Calculated properties

- intermetallic GdZnTl(10$\bar{1}$2) [P6$_3$/mmc, No. 194], ZnTl termination above 2 Gd: r2SCAN meta-GGA workfunction 3.64 eV
- K2Zn2Si8O19 [C2], (20-1) surface, ending in O over Zn and O: r2SCAN meta-GGA surface energy per unit area 1.29 J m-2
- SrY2S4 [Cmcm], F on S's site, site 4c at 0 0.45 0.25, in the growth that favours it most: r2SCAN+rVV10 with HSE06 band edges charge-state +1 formation energy (E$_F$ at the VB maximum) -1.66 eV, charge-state 0 formation energy (E$_F$ at the VB maximum) 0.56 eV
- sapphire (Al$_2$O$_3$), $\mathrm{V_{Al}}$: HSE06 hybrid DFT (remark: v_Al can rearrange into a lower defect; another spin is within 0.1 eV) net spin magnetic moment m$_s$ at defect charge 0 3 μ_B